gaseous AsH2(NMe2), name: (dimethylamino)arsine / B2GP-PLYP-D3(BJ)//ωB97X-D3(BJ) (remark: not checked against measurements) / vertical ionization potential 8.56 eV / adiabatic ionization energy (AIE) 7.73 eV
the gas-phase ion-pair formation e⁻ + SbH2(OMe) → SbH2⁻ + OCH3⁺ (rearranged) + e⁻ / B2GP-PLYP-D3(BJ)//ωB97X-D3(BJ) (remark: not checked against measurements) / 0 K thermochemical threshold energy 8.67 eV
F-43m InAs containing 2.8×10²⁰ cm⁻³ of C_As defects (1.56% of As sites), periodic array of neutral dopants, at the undoped r2SCAN+rVV10 lattice, no spin-orbit coupling / r²SCAN (remark: the same calculation in HSE06 missed its lab check) / computed energy gap change of the dopant-free host with an equal number of holes in a homogeneous neutralizing background 0.005 eV / optical bandgap increase of the undoped host with as many holes in a homogeneous neutralizing background 0.252 eV / Drude effective mass of the pure host with as many valence-band holes on a homogeneous negative background 0.470 m0 / ħω_p (unscreened, undoped host with jellium background, equal hole density) 0.903 eV
reaction Ru(tmm)(CO)3(g) + 11/2 O2(g) → Ru(s) + 4 CO2(g) + 3 CO(g) + 3 H2O(g), tmm: trimethylenemethane / rev-vdW-DF2 (remark: this method missed its lab check, putting depositions too far uphill) / reaction energy from total electronic energies -20.76 eV / Gibbs reaction energy at 200 °C, all gases at 1 bar each -23.05 eV / Gibbs reaction energy at 300 °C, all gases at 1 bar each -23.53 eV / Gibbs reaction energy at 400 °C, all gases at 1 bar each -24.00 eV
aluminum (111) surface, bare before adsorption, with 3.6 × 10¹⁴ S atoms/cm² adsorbed, reaction 1/2 S2(g) → S(surface), 0.83 nm² cell / rev-vdW-DF2//r²SCAN+rVV10 (remark: r2SCAN+rVV10 missed its lab check) / integral reaction energy at this coverage, averaged from zero coverage -2.60 eV / mean reaction energy between 1.2 nm⁻² and this coverage -2.59 eV
wurtzite Al0.67Sc0.33N with 8.33% Ga on the cation sublattice, stress-free, one quasi-random Al28Sc16Ga4N48 cell / r²SCAN+rVV10 / average Born effective charge of N perpendicular to the c axis -2.76 e / mean Z*∥(N), parallel to c -2.93 e
interstitial Ga atom in hydrogenated amorphous carbon (a-C:H) containing 36 at.% H, charge +1, mean over cells' lowest sites / r²SCAN (remark: the glass is a bond-switching model) / Bader charge on the Ga atom 1.22 e / total spin moment M_tot 0 Bohr magnetons
clean RuAl(110), I atom (in I3Ti; bonded to Ti, and to 2 Ru of the surface; one of 2 alike) of reacted TiI4 (split into I3Ti (on Al and Ru) and I (on Al and Ru)), coverage 1.00 per nm² / r²SCAN ΔSCF on r²SCAN+rVV10 geometries (remark: not checked against measurements; other products may be lower) / core-level I 3d5/2 binding-energy shift (relative to I bonded to Ti in gaseous titanium tetraiodide, after adding the adsorbate-free surface's work function) -1.65 eV / initial-state part of the I 3d5/2 shift (relative to I bonded to Ti in gaseous titanium tetraiodide, after adding the adsorbate-free surface's work function) 0.55 eV / final-state (screening) part of the I 3d5/2 shift (relative to I bonded to Ti in gaseous titanium tetraiodide, after adding the adsorbate-free surface's work function) -2.20 eV